formula; space group; method; remark; result
C32H30Si2; P-1; r2SCAN+rVV10; -; "elastic constant (C11) 11.8 GPa; elastic constant (C12) 7.2 GPa; elastic constant (C13) 6.5 GPa; elastic constant (C22) 15.5 GPa; elastic constant (C23) 6.7 GPa; elastic constant (C33) 16.3 GPa"
Mg2Au2Al; P4/mbm; r²SCAN; -; "absorption of a small sphere in water (400 to 700 nm) 11 μm²/μm³; absorption of a small sphere in water (700 to 1350 nm) 1.3 μm²/μm³"
LaNiIrO6; P312; HSE; -; "sizes of the largest moments within atomic spheres (Ir) 1.17 μB; sizes of the largest moments within atomic spheres (Ni) 0.92 μB; sizes of the largest moments within atomic spheres (O) 0.22 μB"
LaPd6In6; Immm; r²SCAN; -; "electrons per atom (filled shells, La 5d) 2.3; band centre from the Fermi level (filled shells, La 5d) -2.56 eV; electrons per atom (filled shells, La 4f) 0.2; band centre from the Fermi level (filled shells, La 4f) -1.83 eV; electrons per atom (filled shells, Pd 4d) 9.3; band centre from the Fermi level (filled shells, Pd 4d) -3.11 eV"
Eu2H3Br; P-3m1; r²SCAN; -; "gap slope with pressure -11.2 meV/GPa; calculated gap slope with log volume 0.47 eV; calculated least direct gap slope with log volume 2.67 eV; log moment slope with log volume 0.00; hydrostatic bulk modulus 41.5 GPa"
ScHfSb2; R-3m; r²SCAN; -; "wavelength (dip in reflectance) 510 nm; reflectance (dip in reflectance) 40 %"
Ba3Ta2O8; R-3m; HSE; -; calculated band gap 6.06 eV
Na2HoMoO4(PO4); Ibca; r²SCAN; 4f levels left out; "gap slope with pressure 8.1 meV/GPa; calculated gap slope with log volume -0.53 eV; calculated least direct gap slope with log volume -0.53 eV; hydrostatic bulk modulus 65.0 GPa"
Ag4Au3Zn; Immm; r²SCAN; -; mean interband ε2 from 800 to 2500 nm 18
Sr4Zn3Sb8; I-42m; r2SCAN+rVV10; -; "electrons per atom (filled shells, Zn 3d) 10; band centre from the Fermi level (filled shells, Zn 3d) -7.34 eV; electrons per atom (filled shells, Sb 5s) 1.8; band centre from the Fermi level (filled shells, Sb 5s) -8.90 eV; electrons per atom (filled shells, Sb 5p) 4.1; band centre from the Fermi level (filled shells, Sb 5p) -2.14 eV"
TmInSnCl6; P312; r2SCAN+rVV10 shifted to the HSE06 gap; -; "refractive index at 589 nm (across c) 2.04; refractive index at 589 nm (along c) 1.98"
Nb2VSi6; C222; r²SCAN; -; "colour CIELAB (L*) 77; colour CIELAB (a*) -1; colour CIELAB (b*) 2; colour CIELAB (C*) 2"
Hf3Au4Sn4; I-42m; r2SCAN shifted to the HSE06 gap; -; "refractive index at 589 nm (across c) 5.65; refractive index at 589 nm (along c) 6.09"
Ta2Te; P4/nmm; r2SCAN+rVV10; -; resistivity times mean free path along worst axis 37.5 ×10⁻¹⁶ Ω m²
Mg2Au6Zn; P42/mnm; r²SCAN; -; mean interband ε2 from 800 to 2500 nm 66
Ag3FeV2O8; C2/c; r2SCAN+U; -; "mean Bader basin volume (Ag) 18.3 Å³; mean Bader basin volume (Fe) 7.5 Å³; mean Bader basin volume (V) 7.2 Å³; mean Bader basin volume (O) 12.9 Å³"